Calculated properties

- the reaction Al(CH3CH(CH2)CH3)2(CH3O)* → Al(CH3CH(CH2)CH3)(CH3O)* + CH3CH(CH2)CH3* on Al-terminated Al3Ta(110): optB88-vdW//rev-vdW-DF2 (remark: the same calculation in rev-vdW-DF2 missed its lab check; the path may not begin at the reactant's pose; the top lies below the separated reactants or products) apparent activation barrier, referenced to the gas-phase reactant -2.26 eV
- amorphous In2O3, H on metal at an O vacancy holding two H (charge +2): LAK on r2SCAN geometries (remark: such values missed their lab check, which had only other elements; a learned potential made the glass) site-averaged ²H NMR quadrupolar coupling magnitude C_Q (4 sites) 0.047 MHz, smallest absolute ²H quadrupole coupling constant C_Q among 4 sites 0.035 MHz, unsigned quadrupolar coupling C_Q of the ²H nucleus, greatest value among 4 sites 0.055 MHz, 1σ variation over 4 sites in the unsigned ²H NMR quadrupolar coupling C_Q 0.009 MHz
- product complex of the gas-phase ligand exchange Ti(CH3CH(CH3)O)4 + AlH3 → TiH(CH3CH(CH3)O)3 + AlH2(CH3CH(CH3)O), spin multiplicity 1: ωB97X-D3(BJ) distance between the Al and O atoms that become bonded in the reaction 1.81 Å, Mayer bond order of the new Al–O bond made by the reaction 0.68
- reaction TaI5(g) + 13/8 Si2Cl6(g) + 39/8 H2(g) → TaSi2(s) + 5/4 SiI4(g) + 39/4 HCl(g): CCSD(T) with measured sublimation enthalpies and rev-vdW-DF2's formation energy of the solid enthalpy of reaction at 298 K 5.35 eV
- bare W(110) versus amorphous SiO2 with 4.1 OH per nm², initial uptake of HfI4 after the inhibitor bis(dimethylamino)dimethylsilane (100 Pa; a full layer wherever it stays), precursor at 10 Pa: transition-state theory on r2SCAN+rVV10 (no better than guessing on published processes) (remark: this method missed its lab check on sticking probabilities; first steps on ideal surfaces, not a film's selectivity; one patch of a glass that a learned potential made; the limits are for a further step that takes 1 s or no time; the reference surface relaxed to a lower form; the slab has a lower form; this approach missed its lab check on selectivity; uptake on SiO2 may be too high; uptake on W(110) is rough) minimum log10 ratio of the uptake rate on W(110) to that on SiO2 at 150 °C -6.4, minimum log10 ratio of the uptake rate on W(110) to that on SiO2 at 250 °C -5.0, minimum log10 ratio of the uptake rate on W(110) to that on SiO2 at 350 °C -4.1, upper limit of log10(R_W(110)/R_SiO2) for uptake at 150 °C -3.5, upper limit of log10(R_W(110)/R_SiO2) for uptake at 250 °C -2.7, upper limit of log10(R_W(110)/R_SiO2) for uptake at 350 °C -2.2
- α-aluminum oxide [R-3c, #167], N dopant on an O site (N(O)), charge 0, spin 1/2, about C2 symmetry, nucleus: O with 4 Al at 1.85 to 1.97 Å, 2.86 Å from the atom with the most spin, mean of 2 alike: r2SCAN on HSE06 geometries (remark: in a test radical the isotropic part was over 25% off the all-electron value) ¹⁷O isotropic hyperfine coupling constant -0.56 MHz, anisotropic ¹⁷O hyperfine coupling constant b (A∥ = a + 2b) -1.03 MHz
- CCHCHCHC(C)CHC adsorbed on CO-precovered Ru(0001) with 3.9 CO per nm², supercell area of 1.02 nm²: r2SCAN+rVV10//rev-vdW-DF2 (remark: the same calculation in rev-vdW-DF2 missed its lab check on clean surfaces) energy of formation from CH4(g) and H2(g) 8.39 eV, ΔE_ads relative to the clean surface (positive = weaker adsorption) 0.08 eV
- CH3 on the Co/Si-terminated (110) surface of CoSi2: detailed balance with unit sticking on optB88-vdW//rev-vdW-DF2 (remark: the same calculation in rev-vdW-DF2 missed its lab check on binding energies) log10 of the thermal desorption rate constant k_des in s⁻¹ at 200 °C -6.6, log10 of the thermal desorption rate constant k_des in s⁻¹ at 300 °C -2.6, log10 of the thermal desorption rate constant k_des in s⁻¹ at 400 °C 0.2
- first transition state in the aqueous oxidation of the Si-Si bond of SiH2-SiH2 in the ring SiH2(SiH2)4 (a cluster model of amorphous silicon) by HO2⁻, 3 further explicit waters, etchant at 1 mol/L, multistep oxidation; at this point: Si-O forms: ωB97M-V/SMD//B3LYP-D4 Wiberg bond index of the Si–Si bond to the leaving group 0.99, IAO partial charge of the central Si 0.29 e, IAO atomic charge on the departing Si atom 0.22 e, Wiberg bond order (WBO) of the forming silicon–oxygen bond 0.14
- amorphous InGaZnO4 of low density (4.75 g/cm³), In atom (neighbours O at 1.99, 2.03, 2.07 and 2.15 Å; nearest metal Ga at 2.90 Å; 4.58 Å from the defect) at an O vacancy (charge +1; the missing O was bonded to 1 In, 1 Ga and 1 Zn; nearest metals Zn at 1.9 Å, In at 2.1 Å, Ga at 2.1 Å, Ga at 3.1 Å and Zn at 3.7 Å): HSE06 on r2SCAN geometries (remark: not checked against measurements; a learned potential made the glass; this method's Ga and In couplings were 30 to 70% too small in two measured radicals; the isotropic part lacks core polarization; this form is never the stable one in HSE06) a_iso(¹¹⁵In) 32.6 MHz, principal value of A(¹¹⁵In) with the smallest magnitude 29.7 MHz, principal ¹¹⁵In hyperfine coupling constant of intermediate magnitude 30.8 MHz, largest-magnitude principal value of the ¹¹⁵In hyperfine tensor 37.2 MHz
- the gas-phase oxidative addition RhCl(CO) + SiH2Cl2 → Rh(SiH2Cl)Cl2(CO): transition-state theory with Eckart tunneling on r2SCAN-D4//ωB97X-D3(BJ) (remark: the same calculation in ωB97M-V missed its lab check on rates; a lower saddle may exist; needs a change of spin, so may be far slower; overstated, as the saddle lies below the reactants; may be far slower at low pressure) common logarithm of the limiting high-pressure second-order rate constant in cm³/(molecule·s) at 100 °C via the singlet pathway -10.2, common logarithm of the limiting high-pressure second-order rate constant in cm³/(molecule·s) at 200 °C via the singlet pathway -11.0, common logarithm of the limiting high-pressure second-order rate constant in cm³/(molecule·s) at 300 °C via the singlet pathway -11.6, common logarithm of the limiting high-pressure second-order rate constant in cm³/(molecule·s) at 400 °C via the singlet pathway -12.0
- wurtzite AlN with La on 8.33% of the cation sites, with the dopants confined to every second basal plane, stress-free, Al44La4N48 cell, lowest unconstrained path found for polarization reversal in 48 formula units: HSE06 on r2SCAN+rVV10 geometries calculated VBM–CBM gap (at the transition state) 4.0 eV
- perovskite SrTiO3 with 4 Ca for Sr in 8 formula units, one quasi-random cell, (001) film clamped to the lattice of LaNiO3, space group Pm: DD-PBE0 on r2SCAN+rVV10 geometries (remark: not checked against measurements; for one orientation of the dopants) calculated VBM–CBM gap 3.7 eV
- gas-phase dissociation GeH(vinyl) → Ge(vinyl) + H: r2SCAN-D4//ωB97X-D3(BJ) (remark: not checked against measurements) D_0 2.85 eV
- gas-phase proton-transfer reaction SiH(CH3)3 + HCl → SiCl(CH3)3 + H2: transition-state theory with Eckart tunneling on r2SCAN-D4//ωB97X-D3(BJ) (remark: the same calculation in ωB97M-V missed its lab check on rates) log₁₀ of the second-order rate constant (cm³ molecule⁻¹ s⁻¹) in the infinite-pressure limit at 100 °C -28.4, log₁₀ of the second-order rate constant (cm³ molecule⁻¹ s⁻¹) in the infinite-pressure limit at 200 °C -25.1, log₁₀ of the second-order rate constant (cm³ molecule⁻¹ s⁻¹) in the infinite-pressure limit at 300 °C -23.0, log₁₀ of the second-order rate constant (cm³ molecule⁻¹ s⁻¹) in the infinite-pressure limit at 400 °C -21.4
- isolated K adatom on an unsupported 1T-PtSe2 monolayer: dielectric-dependent range-separated hybrid r2SCAN (remark: depends on the cell's size; such values missed their lab check) charge-state transition level (+/0) referenced to the VBM 1.74 eV, charge-state transition level (+/0) under the CBM 0.73 eV, defect level ε(+1/0) with respect to the vacuum level -4.70 eV